Calculated properties

r2SCAN meta-GGA predicts that the (110) surface of EuPt2 in Fd-3m (ending in EuPt over Pt) has an electron work function of 2.97 eV.

r2SCAN meta-GGA gives the (010) Ca3Zn8 surface in Immm (terminated by Ca3Zn8 over Ca3Zn8) an electron work function of 3.60 eV.

r2SCAN meta-GGA predicts that the (110) surface of La5Ir4Sn10 in P4/mbm (ending in half a plane of La over 2 Sn) has an electron work function of 3.33 eV.

r2SCAN meta-GGA predicts that the (100) La5Ru3Al2 surface in I213 (terminated by 2 La over Ru) has an electron work function of 2.72 eV.

r2SCAN meta-GGA predicts that the (110) B2 rhodium aluminide surface (terminated by RhAl over RhAl) has an electron work function of 4.93 eV.

r2SCAN meta-GGA gives the (001) Ta5B6 surface in Cmmm (terminated by Ta3B2 over Ta2B4) an electron work function of 4.41 eV.

r2SCAN meta-GGA predicts that the (110) MnPt5 surface in C2/m (terminated by Mn over Pt) has an electron work function of 4.27 eV.

r2SCAN meta-GGA gives the (001) Ce4Tm11S22 surface in C2/m (terminated by S over S and 2 S) an electron work function of 5.37 eV.